Task: estimate the r2SCAN+rVV10 result for TaTiN2 (P4/mmm).
Answer: density 10.62 g/cm³, energy above competing phases 149 meV/atom, cohesive energy 7.29 eV/atom and states at Fermi level 0.41 per eV per atom

Task: estimate the r2SCAN+rVV10 result for AuPd2Te6 (P-31m).
Answer: density 8.72 g/cm³, energy above competing phases 6 meV/atom, cohesive energy 3.33 eV/atom and states at Fermi level 0.55 per eV per atom